DFT results

Within ωB97M-V/SMD//B3LYP-D4 with no outer waters, Mn(C₂H₃N₃)(H₂O)₅²⁺ (aq) (octahedral, sextet, ligand bound by 1 ring N, protonated at ring N; ligand, in any protonation state: 1,2,4-triazole) is found to have an IAO partial charge of Mn of 1.46 e, an intrinsic atomic orbital charge on the 1,2,4-triazole ligand of 0.17 e, an average net charge per water ligand from IAO population analysis of 0.07 e, a net atomic charge of the most positive H from IAO population analysis of 0.435 e and a net spin population (α − β) on Mn of 4.81.

aqueous [Mn(NH3)6]³⁺ (octahedral, quintet) was studied in ωB97M-V/SMD//B3LYP-D4 with no outer waters, where its IAO partial charge of Mn equals 1.65 e, its average ammine ligand charge (IAO) equals 0.22 e, its net atomic charge of the most positive H from IAO population analysis equals 0.360 e and its net spin population (α − β) on Mn equals 3.98.

Within ωB97M-V/SMD//B3LYP-D4 with no outer waters, the [MnF₃(OH)]²⁻ anion in water (tetrahedral, sextet) is found to have an IAO partial charge of Mn of 1.42 e, a mean IAO partial charge on the F ligands of -0.86 e, an IAO partial charge of the OH ligand of -0.83 e, a net atomic charge of the most positive H from IAO population analysis of 0.363 e and a net spin population (α − β) on Mn of 4.75.

Within ωB97M-V/SMD//B3LYP-D4 with no outer waters, [Mn(C₃H₂O₄)(H₂O)₄](aq) (octahedral, sextet, ligand bound by 2 carboxyl O; ligand, in any protonation state: malonate) is found to have an IAO partial charge of Mn of 1.45 e, an intrinsic atomic orbital charge on the malonate ligand of -1.75 e, an average net charge per water ligand from IAO population analysis of 0.08 e, a net atomic charge of the most positive H from IAO population analysis of 0.431 e and a net spin population (α − β) on Mn of 4.79.

Within ωB97M-V/SMD//B3LYP-D4 with no outer waters, the monocation [MnF(H₂O)₅]⁺ in water solution (octahedral coordination, spin sextet) is found to have an IAO partial charge of Mn of 1.46 e, an IAO partial charge on coordinated F of -0.84 e, an average net charge per water ligand from IAO population analysis of 0.07 e, a net atomic charge of the most positive H from IAO population analysis of 0.431 e and a net spin population (α − β) on Mn of 4.79.

Within ωB97M-V/SMD//B3LYP-D4 with no outer waters, the monocation [Mn(OH)(H₂O)₅]⁺ in water solution (octahedral coordination, spin sextet) is found to have an IAO partial charge of Mn of 1.44 e, an average net charge per water ligand from IAO population analysis of 0.07 e, an IAO partial charge of the OH ligand of -0.80 e, a net atomic charge of the most positive H from IAO population analysis of 0.430 e and a net spin population (α − β) on Mn of 4.79.

Within ωB97M-V/SMD//B3LYP-D4 with no outer waters, aqueous [Mn(NO3)(H2O)5]⁺ (octahedral, sextet, ligand bound by 1 O; ligand, in any protonation state: nitrate) is found to have an IAO partial charge of Mn of 1.47 e, a NO₃ ligand group charge from intrinsic atomic orbital analysis of -0.84 e, an average net charge per water ligand from IAO population analysis of 0.07 e, a net atomic charge of the most positive H from IAO population analysis of 0.436 e and a net spin population (α − β) on Mn of 4.81.

Within ωB97M-V/SMD//B3LYP-D4 with no outer waters, [MnF₂(OH)(H₂O)]⁻ dissolved in water (distorted tetrahedral, sextet) is found to have an IAO partial charge of Mn of 1.43 e, a mean IAO partial charge on the F ligands of -0.85 e, a total IAO partial charge of the H₂O ligand of 0.07 e, an IAO partial charge of the OH ligand of -0.80 e, a net atomic charge of the most positive H from IAO population analysis of 0.432 e and a net spin population (α − β) on Mn of 4.76.